DFT results

rutile TiO2 with 2 Er for Ti and 1 O vacancy in 16 formula units, lowest arrangement found, stress-free, space group P1, the ideal rutile cell's axes a ≤ b; LDA (remark: the same calculation in r2SCAN+rVV10 missed its lab check; the rutile cell can't hold a distortion that may lower it; the cell is polar, so this may be a frozen ferroelectric's response; undoped rutile TiO2 comes out much too soft); ω$_{soft}$ (E ∥ b) 243 cm-1